Task: estimate the PET-MAD-S 1.6 (machine-learned potential) result for RbWN2F (space group #123).
Answer: bulk modulus B 151 GPa

Q: What does PET-OMat-S (machine-learned potential) give for FeNi9 (space group #187)?
A: The bulk modulus B is 178 GPa.

Task: estimate the PET-OMAD-S (machine-learned potential) result for Ge3Si3N8 (space group R3).
Answer: bulk modulus B 223 GPa

Q: What does PBE give for potassium sulphide (space group #225)?
A: The bulk modulus B is 18 GPa.

Task: estimate the PET-OMAD-S (machine-learned potential) result for Nb4C3N (space group Pm-3m).
Answer: bulk modulus B 272 GPa

Task: estimate the PBE result for alpha-quartz GeO2 (space group P3221).
Answer: bulk modulus B 41 GPa
When GeO2 (P3221) is measured, the bulk modulus is 39.1 GPa (quartz structure, isothermal, neutron diffraction compression).

Task: estimate the PBE result for rock-salt MnTe (space group Fm-3m) (remark: not the ground state).
Answer: bulk modulus B 43 GPa
Measurements on MnTe (P63/mmc) find a bulk modulus of 54 GPa.

Task: estimate the rVV10 result for SbVS4 (space group #187) (lattice fixed to that of SbNbS4).
Answer: bulk modulus B 33 GPa